Crystal, Space group, Method, V/N [Å^3/atom]
YNbPd2Se5, C2, r²SCAN+rVV10, 22.5
Na2FeO3 (sodium iron oxide), "Cc, #9", r²SCAN+U, 11.5
VMnIn2 intermetallic, "P4/mbm, #127", r2SCAN meta-GGA, 18.6
LaVS4, P-1, r²SCAN+rVV10, 21.0